Simulation summary

compound & symmetry & case & theory & result \\
\hline
monoclinic Fe$_3$Co$_3$Rh$_2$ & Cm, No. 8 & - & r2SCAN & E$_{form}$ -0.10 eV/atom \\
monoclinic La$_3$NbS$_5$ & P2$_1$/m, No. 11 & - & r2SCAN+rVV10 & net magnetization 0.00 Bohr magnetons per atom \\
hexagonal Ti$_4$In$_3$B$_2$ & P6$_3$/mmc, No. 194 & - & r2SCAN & calculated density 5.92 g/cm^3; ΔE vs. competing phases 184 meV per atom; cohesive energy 4.63 eV/atom; DOS at the Fermi level 0.67 per eV per atom \\
tetragonal BaZrO$_2$ & P4/mmm, No. 123 & - & r2SCAN & E$_{form}$ -2.91 eV/atom \\
hexagonal TiO & P-62m, No. 189 & - & r2SCAN+U & shear modulus of elasticity 134 GPa; Young's modulus 325 GPa \\
IrMoO6 & P21/c & (10-3) surface & r2SCAN & γ$_{surf}$ 0.59 J/m2 \\
monoclinic B$_2$N$_2$Se & P2$_1$, No. 4 & - & r2SCAN & bulk modulus K 74 GPa \\
monoclinic Bi$_2$PN & P2, No. 3 & - & r2SCAN+rVV10 & calculated density 8.02 g/cm^3; ΔE vs. competing phases 87 meV per atom; cohesive energy 3.46 eV/atom; DOS at the Fermi level 0.08 per eV per atom \\
tetragonal CrGeMoO$_6$ & P-42$_1$m, No. 113 & - & r2SCAN+U & bulk modulus K 235 GPa \\
orthorhombic W$_2$AlB$_2$ & Cmmm, No. 65 & - & PBEsol & E$_{form}$ -0.32 eV/atom \\
BiScTe3 & Pnma & - & r2SCAN+rVV10 & calculated density 6.42 g/cm^3; ΔE vs. competing phases 34 meV per atom; cohesive energy 3.68 eV/atom \\
monoclinic Co$_2$GaAs & P2$_1$, No. 4 & - & r2SCAN & net magnetization 0.00 Bohr magnetons per atom \\